Crystal & Symmetry & System & Functional & Remark & Hole mass (harmonic mean over directions) [m_e] \\
\hline
Li5SbO5 & C2/m & on the lattice of Li5BiO5 & HSE06 & doubtful & 2.155 \\
spinel ZnGa2O4 & Fd-3m & +1.6% uniaxial strain along [001] & vdW-DF3-opt1 & doubtful & 1.639 \\
GaBN2 & P-6m2 & at 3 gigapascals & r²SCAN+D3(BJ) & doubtful & 0.512 \\
GeClBr & C2/m & at 2 gigapascals & r²SCAN+rVV10 & doubtful & 1.323 \\
ordered LiSn0.5Ge0.5S2 & Cm & (100) in-plane biaxial strain of -1.5%, no out-of-plane cell relaxation & LAK & doubtful & 0.711 \\
NaNCO & R3m & - & TASK & - & 2.578 \\
Pb3SnTe3S & Cm & - & r²SCAN & doubtful & 0.180 \\
Sr2AuAsO6 & C2/m & - & mBJ & doubtful & 3.173 \\